Simulation summary

Calculations on Cu at the Σ5 (310)[001] symmetric tilt grain boundary in fcc Ir (substituting on the most compressed Ir site, one solute atom per 0.94 nm²) with r2SCAN (remark: this method missed its lab check) yield a segregation energy from a substitutional site in bulk Ir (negative if bound) of 0.14 eV.